Computed values

## ionizing electron–GeH(SiH3) collision in the gas phase that yields the GeH cation, a neutral SiH3 fragment and 2 free electrons
CCSD(T)//ωB97X-D3(BJ) results
remark: not checked against measurements
0 K thermochemical threshold energy: 10.18 eV

## ionizing electron–Mo(CO)(N2) collision in the gas phase that yields the Mo(N2) cation, a neutral CO fragment and 2 free electrons
ωB97M-V//ωB97X-D3(BJ) results
remark: not checked against measurements; a ground state's spin is unsure
0 K thermochemical threshold energy: 7.24 eV

## gas-phase dissociative electron attachment e⁻ + AlH3(NHMe2) → AlH2(NHMe2) + H⁻
PBE0-D3(BJ)//ωB97X-D3(BJ) results
remark: not checked against measurements
0 K thermochemical threshold energy: 2.95 eV

## gas-phase dissociative electron attachment e⁻ + 4-NCC6H4NH2 → C7H4N (SMILES N#Cc1cc[c]cc1) + NH2⁻, parent molecule: 4-aminobenzonitrile
r²SCAN-D4//ωB97X-D3(BJ) results
remark: not checked against measurements
0 K thermochemical threshold energy: 3.77 eV

## gas-phase dissociative ionization e⁻ + Si(OMe)(OEt) → Si(OEt) + OCH3⁺ (rearranged) + 2 e⁻
CCSD(T)//ωB97X-D3(BJ) results
remark: not checked against measurements
0 K thermochemical threshold energy: 11.95 eV

## the gas-phase dissociative electron attachment e⁻ + Ti(NCO)4 → Ti(NCO)3 + NCO⁻
PBE0-D3(BJ)//ωB97X-D3(BJ) results
remark: not checked against measurements
0 K thermochemical threshold energy: 0.70 eV

## gas-phase electron-impact dissociative ionization e + HfHCl → HfH⁺ + Cl + 2e
r²SCAN-D4//ωB97X-D3(BJ) results
remark: not checked against measurements
0 K thermochemical threshold energy: 12.10 eV

## the gas-phase ion-pair formation e⁻ + Sn(nBu)Cl2 → Sn(nBu)Cl⁺ + Cl⁻ + e⁻
B2GP-PLYP-D3(BJ)//ωB97X-D3(BJ) results
remark: not checked against measurements
0 K thermochemical threshold energy: 6.89 eV

## gas-phase dissociative ionization e⁻ + SnH3(OMe) → SnH2(OMe) + H⁺ + 2 e⁻
CCSD(T)//ωB97X-D3(BJ) results
remark: not checked against measurements
0 K thermochemical threshold energy: 16.77 eV

## gas-phase electron-impact dissociative ionization e + PHBr2 → PBr2⁺ + H + 2e
B2GP-PLYP-D3(BJ)//ωB97X-D3(BJ) results
remark: not checked against measurements
0 K thermochemical threshold energy: 11.34 eV

## dissociative attachment process e + GeHF2Cl → Cl + GeHF2⁻ in the gas phase
CCSD(T)//ωB97X-D3(BJ) results
remark: not checked against measurements
0 K thermochemical threshold energy: 1.54 eV

## gas-phase dissociative ionization e⁻ + GaMe(tBu) → Ga(tBu)⁺ + CH3 + 2 e⁻
CCSD(T)//ωB97X-D3(BJ) results
remark: not checked against measurements
0 K thermochemical threshold energy: 8.37 eV

## gas-phase dissociative ionization e⁻ + BH3(NMe3) → BH2(NMe3)⁺ + H + 2 e⁻
PBE0-D3(BJ)//ωB97X-D3(BJ) results
remark: not checked against measurements
0 K thermochemical threshold energy: 9.41 eV

## the gas-phase dissociative ionization e⁻ + C4F10 → n-C3F7⁺ + CF3 + 2 e⁻, parent molecule: decafluorobutane
PBE0-D3(BJ)//ωB97X-D3(BJ) results
0 K thermochemical threshold energy: 12.76 eV

## dipolar dissociation (DD) channel e⁻ + La(NH2)3 → [NH2]⁻ + [La(NH2)2]⁺ + e⁻ (gas phase)
PBE0-D3(BJ)//ωB97X-D3(BJ) results
remark: not checked against measurements
0 K thermochemical threshold energy: 8.21 eV

## gas-phase dissociative electron attachment e⁻ + ScMe → Sc + CH3⁻
ωB97M-V//ωB97X-D3(BJ) results
remark: not checked against measurements; spin-contaminated
0 K thermochemical threshold energy: 2.21 eV